DFT results

V2OF7 [Cm]
functional: r2SCAN+U+rVV10 and HSE06
maximum longitudinal piezoelectric coefficient e_33*: 1.11 C/m²
maximum d_33 over all directions: 31.9 pC/N
largest shear component of the piezoelectric strain tensor: 29.0 pC/N
magnitude of the hydrostatic piezoelectric coefficient d_h: 30.9 pC/N
longitudinal piezoelectric g constant maximised over direction: 185 mV m/N
maximum k_t²: 18.6 %

BaGeSe2 [Pmc21]
functional: r2SCAN+rVV10 and r2SCAN
maximum longitudinal piezoelectric coefficient e_33*: 0.29 C/m²
maximum d_33 over all directions: 4.6 pC/N
largest shear component of the piezoelectric strain tensor: 11.3 pC/N
magnitude of the hydrostatic piezoelectric coefficient d_h: 3.1 pC/N
longitudinal piezoelectric g constant maximised over direction: 26.5 mV m/N
maximum k_t²: 0.6 %

ZnGaAlTeSe3 [P1]
functional: r2SCAN+rVV10 and r2SCAN
maximum longitudinal piezoelectric coefficient e_33*: 0.15 C/m²
maximum d_33 over all directions: 1.9 pC/N
largest shear component of the piezoelectric strain tensor: 2.9 pC/N
magnitude of the hydrostatic piezoelectric coefficient d_h: 0.5 pC/N
longitudinal piezoelectric g constant maximised over direction: 23.2 mV m/N
maximum k_t²: 0.3 %

MnSc2TiO6 [R3]
functional: r2SCAN+U and HSE06
maximum longitudinal piezoelectric coefficient e_33*: 1.27 C/m²
maximum d_33 over all directions: 6.0 pC/N
largest shear component of the piezoelectric strain tensor: 10.4 pC/N
magnitude of the hydrostatic piezoelectric coefficient d_h: 5.6 pC/N
longitudinal piezoelectric g constant maximised over direction: 31.0 mV m/N
maximum k_t²: 3.2 %